Computed values

According to HSEsol, Ba₂ZnO₂I₂ (#12) has a clamped-ion dielectric permittivity ε(∞) of 3.97, a lowest optical phonon frequency at Γ of 52 1/cm and a wavenumber of the highest vibrational mode at the Brillouin zone center with TO–LO splitting of 709 1/cm.

According to r2SCANh, Sr2Ti6O11N2 (Cm) has a clamped-ion dielectric permittivity ε(∞) of 5.31, a lowest optical phonon frequency at Γ of 73 1/cm and a wavenumber of the highest vibrational mode at the Brillouin zone center with TO–LO splitting of 936 1/cm.

At the r2SCAN level, CaAl2Si6O16 (P1) shows a clamped-ion dielectric permittivity ε(∞) of 2.39, a lowest optical phonon frequency at Γ of 60 1/cm and a wavenumber of the highest vibrational mode at the Brillouin zone center with TO–LO splitting of 1234 1/cm.

According to r2SCANh, α-KNO₃ has a clamped-ion dielectric permittivity ε(∞) of 2.05, a lowest optical phonon frequency at Γ of 57 1/cm and a wavenumber of the highest vibrational mode at the Brillouin zone center with TO–LO splitting of 1519 1/cm.

According to r2SCAN, Hf₁₅SiO₃₂ (#1) has a clamped-ion dielectric permittivity ε(∞) of 4.46, a lowest optical phonon frequency at Γ of 77 1/cm, a wavenumber of the highest vibrational mode at the Brillouin zone center with TO–LO splitting of 826 1/cm and a mean polar phonon frequency of 260 1/cm.

According to HSE06, on the structure from r2SCAN+U, AgFeMo₂O₈ (#13) has a clamped-ion dielectric permittivity ε(∞) of 5.57.

According to r2SCAN, orthorhombic SrSnO3 (Pnma) has a clamped-ion dielectric permittivity ε(∞) of 3.98, a lowest optic-mode frequency ω_opt,min of 97 1/cm and a wavenumber of the highest vibrational mode at the Brillouin zone center with TO–LO splitting of 750 1/cm.

According to PBEsol+U, on the structure from r2SCAN+U, Mn₂VO₅ (#15) has a clamped-ion dielectric permittivity ε(∞) of 6.70.

At the r2SCANh level, Ag2CdGeS4 (Pmn21) shows a clamped-ion dielectric permittivity ε(∞) of 5.78, a lowest optical phonon frequency at Γ of 30 1/cm and a wavenumber of the highest vibrational mode at the Brillouin zone center with TO–LO splitting of 413 1/cm.

According to HSE06, Sr₂Ta₂O₇ (#63) has a clamped-ion dielectric permittivity ε(∞) of 3.88, a lowest optical phonon frequency at Γ of 26 1/cm and a wavenumber of the highest vibrational mode at the Brillouin zone center with TO–LO splitting of 891 1/cm.

At the r2SCANh level, rosiaite-type CaSb₂O₆ shows a clamped-ion dielectric permittivity ε(∞) of 3.23, a lowest optical phonon frequency at Γ of 145 1/cm and a wavenumber of the highest vibrational mode at the Brillouin zone center with TO–LO splitting of 726 1/cm.

At the r2SCAN level, AlTa₂O₆ (#65) shows a clamped-ion dielectric permittivity ε(∞) of 8.35, a lowest optical phonon frequency at Γ of 59 1/cm and a wavenumber of the highest vibrational mode at the Brillouin zone center with TO–LO splitting of 883 1/cm.